{"compound": "intermetallic TiAu₄", "space_group": "I4/m, #87", "method": "r2SCAN", "magnetic moment per atom [μB/atom]": 0.0}